At the r2SCAN level, a (010)-oriented surface of Cs2LiVO4 (cesium lithium vanadium oxide) in Cmc21 (Cs termination above Cs and O) shows a surface energy σ of 0.16 J/m2.

According to r2SCAN, a (011)-oriented surface of Bi3IrO7 (bismuth iridium oxide) in Cmcm (O termination above 2 O) has a surface energy σ of 0.68 J/m2.